SrLaNiO4 (I4mm), (100) surface, 9.5 Å film / HSE06 (remark: doubtful: it includes the strain energy of another functional's geometry) / E_surf 1.14 J m⁻²